[r²SCAN, intrinsic part, bands filled at 300 K] Mg-Sn-Bi compound MgSn2Bi2 (Cmc21): σ_SH (r2SCAN) = 377 ħ/e S/cm, r2SCAN spin Hall conductivity with spin polarization parallel to the spin current = 56 ħ/e S/cm
[r²SCAN, intrinsic part, bands filled at 300 K] Ta-Zn-Al compound TaZnAl (Amm2): σ_SH (r2SCAN) = -757 ħ/e S/cm
[r²SCAN, intrinsic part, bands filled at 300 K] Hf-Bi compound Hf5Bi4 (P63/mcm): σ_SH (r2SCAN) = -891 ħ/e S/cm, r2SCAN spin Hall conductivity with spin polarization parallel to the spin current = 123 ħ/e S/cm
[r²SCAN, intrinsic part, bands filled at 300 K] In4Sb3Se (I4/mmm): σ_SH (r2SCAN) = 33 ħ/e S/cm, r2SCAN spin Hall conductivity with spin polarization parallel to the spin current = 76 ħ/e S/cm
[r²SCAN, intrinsic part, bands filled at 300 K] NbPd6In (P4/mmm): σ_SH (r2SCAN) = 185 ħ/e S/cm
[r²SCAN, intrinsic part, bands filled at 300 K] OSb3Te3 (P63/m): σ_SH (r2SCAN) = 151 ħ/e S/cm
[r²SCAN, intrinsic part, bands filled at 300 K] Y-Mg-Pd compound Y2MgPd2 (P4/mbm): σ_SH (r2SCAN) = 248 ħ/e S/cm
[r²SCAN, intrinsic part, bands filled at 300 K] hafnium zirconium nitride Hf2Zr3N4 (C2/m): σ_SH (r2SCAN) = -332 ħ/e S/cm, r2SCAN spin Hall conductivity with spin polarization parallel to the spin current = 197 ħ/e S/cm
[r²SCAN, intrinsic part, bands filled at 300 K] Sb8Te3 (R-3m): σ_SH (r2SCAN) = 389 ħ/e S/cm, r2SCAN spin Hall conductivity with spin polarization parallel to the spin current = 216 ħ/e S/cm
[r²SCAN, intrinsic part, bands filled at 300 K] Bi3S2Te (P-3m1): σ_SH (r2SCAN) = 100 ħ/e S/cm, r2SCAN spin Hall conductivity with spin polarization parallel to the spin current = 146 ħ/e S/cm
[r²SCAN, intrinsic part, bands filled at 300 K] hafnium antimonide Hf5Sb4 (P63/mcm): σ_SH (r2SCAN) = -866 ħ/e S/cm, r2SCAN spin Hall conductivity with spin polarization parallel to the spin current = 119 ħ/e S/cm
[r²SCAN, intrinsic part, bands filled at 300 K] thorium iridium telluride Th3IrTe2 (P4/mmm) (remark: without its moments): σ_SH (r2SCAN) = -192 ħ/e S/cm, r2SCAN spin Hall conductivity with spin polarization parallel to the spin current = 206 ħ/e S/cm
[r²SCAN, intrinsic part, bands filled at 300 K] Hf-Sn compound Hf5Sn2 (Ibam): σ_SH (r2SCAN) = -13 ħ/e S/cm, r2SCAN spin Hall conductivity with spin polarization parallel to the spin current = 18 ħ/e S/cm
[r²SCAN, intrinsic part, bands filled at 300 K] LaIr2Zn4 (I4/mmm): σ_SH (r2SCAN) = 610 ħ/e S/cm, r2SCAN spin Hall conductivity with spin polarization parallel to the spin current = 543 ħ/e S/cm
[r²SCAN, intrinsic part, bands filled at 300 K] gold indium telluride AuInTe2 (R-3m): σ_SH (r2SCAN) = 41 ħ/e S/cm, r2SCAN spin Hall conductivity with spin polarization parallel to the spin current = 83 ħ/e S/cm
[r²SCAN, intrinsic part, bands filled at 300 K] vanadium sulfide V5S4 (I4/m): σ_SH (r2SCAN) = -127 ħ/e S/cm, r2SCAN spin Hall conductivity with spin polarization parallel to the spin current = 123 ħ/e S/cm